Computed values

clean Mo(110) surface, band of the Al-C stretch of CH3 bonded to Al and Mo (mixed with the Mo-C stretch of CH3 bonded to Al and Mo; one mode per cell) at the reacting site after the step AlMe3 → AlMe2* + Me*, cell area 1.1 nm²; r²SCAN+rVV10 (remark: such values missed their lab check in r2SCAN+rVV10; the product may have lower forms); harmonic wavenumber 460 cm-1
(101) surface of α-cristobalite SiO₂ with 4.9 Q³ silanols/nm², band of the bend of OH bonded to Hf and Si (mixed with the Si-O stretch of O bonded to Hf and Si; one mode per cell) at the reacting site after the step O-HfCl2(OH)* + H2O → O-HfCl(OH)2* + HCl (earlier: HfCl4 binds at O-H and loses Cl as HCl, then H2O replaces the grafted group's Cl with OH, releasing HCl), cell area 1.6 nm²; r²SCAN+rVV10 (remark: such values missed their lab check in r2SCAN+rVV10; the product may have lower forms); harmonic wavenumber 1047 cm-1
ZB InP, substitutional N on the P site complexed with an interstitial H atom, charge +1, C3v symmetry, local vibrational mode: the 2nd highest of 4, a bend or wag of H across its bond to N, 2-fold degenerate; HSE06 at r²SCAN's lattice; harmonic wavenumber (64-site cell, one k-point) 838 cm-1
4H-SiC(0001) passivated with one OH group per surface silicon, band of the bend of OH bonded to Si (mixed with the symmetric N-C stretch of CH3 bonded to N; the 3rd highest in wavenumber of 4 such; one mode per cell) at the reacting site after the step O-H* + Hf(NMe2)4 → O-Hf(NMe2)3* + HNMe2, cell area 1.0 nm²; r²SCAN+rVV10 (remark: an idealized termination; the product may have lower forms); harmonic wavenumber 967 cm-1
wurtzite GaN [P63mc], B on Ga's site next to In on Ga's site, charge +1, C1 symmetry, local vibrational mode: the 9th highest of 9, in a phonon gap; r2SCAN meta-GGA (remark: its lab check passed, but had no case like this); harmonic wavenumber 412 cm-1; harmonic wavenumber (¹⁰B in place of ¹¹B at the defect's B) 416 cm-1
β-Si₃N₄(0001) (NH₂: 6.0 nm⁻², NH: 6.0 nm⁻²), band of the Si-N stretch of NH2 bonded to Si (2 modes per cell) at the reacting site before the step N-H* + SiMe3Cl → N-SiMe2Cl* + CH4, cell area 1.5 nm²; GGA-PBEsol (remark: such values missed their lab check in r2SCAN+rVV10); harmonic wavenumber (intensity-weighted mean) 826 cm-1
clean Ru(0001) surface, band of the C-O stretch of O bonded to C and Ru (mixed with the C-C stretch of CH bonded to two C and Ru; the lower in wavenumber of 2 such; one mode per cell) at the reacting site after the step Cu(acac)2 → Cu(acac)* + acac*, cell area 1.0 nm²; r²SCAN+rVV10 (remark: such values missed their lab check in r2SCAN+rVV10; the product may have lower forms); harmonic wavenumber 1292 cm-1; harmonic wavenumber with D in place of H 1287 cm-1
Si₀.₅Ge₀.₅(100) with OH at each dimer's Si site and H at its Ge site, arranged on alternate sides of the dimer row, band of the bend of OH bonded to Si (mixed with the Si-O stretch of OH bonded to Si; motion of the slab's own bonds; one mode per cell), cell area 1.2 nm²; GGA-PBEsol (remark: one random arrangement of the alloy); harmonic wavenumber 859 cm-1
o-HfO₂ [Pca2₁, #29], substitutional N on the O site complexed with substitutional Si on the Hf site, charge +1, at a 3-fold site of O, C1 symmetry, local vibrational mode: the 2nd highest of 3, mainly a stretch of O-Si; RPBE at r²SCAN's lattice (remark: its lab check passed, but had no case like this); harmonic wavenumber 843 cm-1
Ge-I, substitutional Al dopant complexed with an interstitial O atom, at the measured lattice, charge -1, Cs symmetry, local vibrational mode: the 2nd highest of 4; RPBE; harmonic wavenumber (64-site cell, one k-point) 518 cm-1
hydroxylated α-Al2O3(0001), with 15.3 bridging OH per nm², band of the antisymmetric Si-C stretch of CH3 bonded to Si (one mode per cell) at the reacting site after the step O-H* + O-SiMe2(NMe2)* → (O)2SiMe2* + HNMe2 (earlier: SiMe2(NMe2)2 binds at O-H and loses NMe2 as HNMe2), 1.4 nm² cell; r²SCAN+rVV10 (remark: such values missed their lab check in r2SCAN+rVV10; the product may have lower forms); harmonic wavenumber 688 cm-1; harmonic wavenumber with D in place of H 580 cm-1
zinc-blende CdTe [F-43m, #216], substitutional Ag on the Cd site complexed with substitutional Na on the Cd site, charge 0, Cs symmetry, further mode above the host's phonon bands: the 2nd highest of 2, largest on a Cd with 3 Te as neighbours; r2SCAN meta-GGA; harmonic wavenumber 165 cm-1
A-type La₂O₃, substitutional Al on the La site complexed with substitutional Hf on the La site, charge +1, C1 but nearly Cs symmetry, local vibrational mode: the 3rd highest of 5; r2SCAN meta-GGA (remark: its lab check passed, but had no case like this); harmonic wavenumber 636 cm-1
zinc-blende GaAs [F-43m, #216], Ga-on-As antisite defect complexed with substitutional O on the As site, charge -1, Cs symmetry, local vibrational mode: the 2nd highest of 2 found about its light atoms; RPBE at r²SCAN's lattice; harmonic wavenumber (64-site cell, one k-point) 368 cm-1
OH-terminated amorphous InGaZnO₄ (6.9 OH nm⁻²), band of the bend of OH bonded to Ga and In (the 4th highest in wavenumber of 4 such; 2 modes per cell) at the reacting site after the step O-H* + WF6 → O-WF5* + HF, cell area 1.2 nm²; r²SCAN+rVV10 (remark: such values missed their lab check in r2SCAN+rVV10; one small patch, and a learned potential made the glass; the product may have lower forms); harmonic wavenumber (intensity-weighted mean) 488 cm-1; harmonic wavenumber with D in place of H 409 cm-1
bare Ir(111), band of the C-C stretch of CH bonded to two C and Ir (mixed with the skeletal bend at Ir bonded to two C and 9 Ir; the 3rd highest in wavenumber of 3 such; one mode per cell) at the reacting site after the step RuCp2 → Ru(C5H5)* + C5H5*, 1.0 nm² cell; GGA-PBEsol (remark: such values missed their lab check in r2SCAN+rVV10; the product may have lower forms); harmonic wavenumber 969 cm-1
cubic BN, interstitial H atom, charge 0, C3v symmetry, local vibrational mode: the only one, mainly a stretch of N-H; HSE06 at r²SCAN's lattice (remark: rough, as the stretch pulls hard on its neighbours); harmonic wavenumber (96-site cell, one k-point) 2783 cm-1
clean Rh(111) surface, band of the symmetric C-H stretch of CH3 bonded to In (2 modes per cell) at the reacting site after the step InMe3 → InMe2* + Me*, cell area 1.0 nm²; r²SCAN+rVV10 (remark: such values missed their lab check in r2SCAN+rVV10; the product may have lower forms); harmonic wavenumber (intensity-weighted mean) 3013 cm-1; anharmonic wavenumber (Morse estimate) 2883 cm-1; harmonic wavenumber with D in place of H 2155 cm-1
bare β-Ga2O3(010), band of the rock of CH3 bonded to Si (mixed with the antisymmetric Si-C stretch of CH3 bonded to Si; the 3rd highest in wavenumber of 3 such; 2 modes per cell) at the reacting site after the step SiMe3(NMe2) → SiMe3* + NMe2*, 1.4 nm² cell; r²SCAN+rVV10 (remark: such values missed their lab check in r2SCAN+rVV10; the product may have lower forms); harmonic wavenumber (intensity-weighted mean) 677 cm-1; harmonic wavenumber with D in place of H 522 cm-1
ordered Hf₀.₅Zr₀.₅O₂ [Pc, #7], substitutional La on the Zr site complexed with substitutional Si on the Hf site, polar orthorhombic phase, Hf and Zr in alternate (001) planes, charge -1, C1 symmetry, local vibrational mode: the highest of 3, mainly a stretch of O-Si; r2SCAN meta-GGA (remark: its lab check passed, but had no case like this); harmonic wavenumber 859 cm-1; harmonic wavenumber (³⁰Si in place of ²⁸Si at the defect's Si) 852 cm-1; harmonic wavenumber (¹⁸O in place of ¹⁶O at an O 1.66 Å from the defect's Si) 835 cm-1
hexagonal GeO₂, substitutional N on the O site complexed with substitutional P on the Ge site, charge 0, C1 symmetry, local vibrational mode: the 2nd highest of 7; HSE06 at r²SCAN's lattice (remark: its lab check passed, but had no case like this; may lie within the host's longitudinal optical band); harmonic wavenumber 1041 cm-1
otherwise hydrogen-terminated Si(111) surface, band of the antisymmetric Si-H stretch of SiH2 bonded to Cl and Si (one mode per cell) at the reacting site after the step SiH2Cl2(g) → SiH2Cl* + Cl* (at two neighbouring top atoms (bare Si and bare Si)), cell area 1.2 nm²; rev-vdW-DF2 (remark: the product may have lower forms); harmonic wavenumber 2151 cm-1
clean Cu(100) surface, band of the rock of CH3 bonded to N (the highest in wavenumber of 4 such; one mode per cell) at the reacting site after the step SiMe3(NMe2) → SiMe3* + NMe2*, cell area 1.0 nm²; GGA-PBEsol (remark: such values missed their lab check in r2SCAN+rVV10; the product may have lower forms); harmonic wavenumber 1159 cm-1
wurtzite ZnO [P63mc], Al on Zn's site next to a vacancy of Zn, charge -1, C1 symmetry, local vibrational mode: the 3rd highest of 7 found about its light atoms; HSE06 at r²SCAN's lattice (remark: its lab check passed, but had no case like this; the defect has a further local mode, which wasn't calculated); harmonic wavenumber 677 cm-1
AlN(10-10) with all Al on-top sites singly occupied by OH and all N on-top sites by H, band of the Hf-Cl stretch of Cl bonded to Hf (2 modes per cell) at the reacting site after the step O-H* + HfCl4 → O-HfCl3* + HCl, cell area 0.9 nm²; r²SCAN+rVV10 (remark: the product may have lower forms; less sure, as it couples to atoms that were held); harmonic wavenumber (intensity-weighted mean) 335 cm-1; harmonic wavenumber with D in place of H 341 cm-1
2H-WSe2 [P63/mmc], P on Se's site next to Re on W's site, 2H polytype, at the measured lattice, charge 0, Cs symmetry, local vibrational mode: the 2nd highest of 3; HSE06 hybrid DFT; harmonic wavenumber 342 cm-1